Simulation summary

thermal ALD of ScSi on Sc/Si-terminated ScSi(010) (axes c < a < b) from Sc(Me-amd)3, then SiH3N(CH3)2, doses: 10 Pa for 2 s then 100 Pa for 10 s, with 5 s purges, Me-amd: N,N'-dimethylacetamidinate / a mean-field microkinetic model on optB88-vdW//rev-vdW-DF2 (worse than guessing on published processes) (remark: this model missed its lab check; the model has no silicide that is richer in Si; the model has no sink for the precursor's carbon, so any that stays limits growth; no growth of ScSi, with solid C favoured; that may be false, as this functional puts deposition too far uphill) / net Sc growth per cycle (100 °C): 0.00 atoms/nm² / net Sc growth per cycle (200 °C): 0.00 atoms/nm²